Simulation summary

gaseous FeOBr2⁻, anion of: dibromooxoiron | ωB97M-V//ωB97X-D3(BJ) | spin multiplicity of the ground state 6
gaseous Cr(CO)5(PF3) | ωB97M-V//PBE0-D3(BJ) | ground-state spin multiplicity 1
gaseous Al(EtCp)Me⁻, rearranged, anion of: (ethylcyclopentadienyl)(methyl)aluminium | ωB97M-V//ωB97X-D3(BJ) | spin multiplicity of the ground state 1
gaseous CdBr⁺, cation of: cadmium monobromide | ωB97M-V//ωB97X-D3(BJ) | spin multiplicity of the ground state 1
gaseous HSO2⁺, rearranged, cation of: hydridodioxosulfur | ωB97M-V//ωB97X-D3(BJ) | spin multiplicity of the ground state 1
gaseous Mo(iPrCp)2H⁻, anion of: hydridobis(isopropylcyclopentadienyl)molybdenum | ωB97M-V//ωB97X-D3(BJ) | spin multiplicity of the ground state 1
gaseous TiBr, name: titanium monobromide | ωB97M-V//ωB97X-D3(BJ) | spin multiplicity of the ground state 4
gaseous Fe(CO)⁺, cation of: carbonyliron | ωB97M-V//ωB97X-D3(BJ) | spin multiplicity of the ground state 4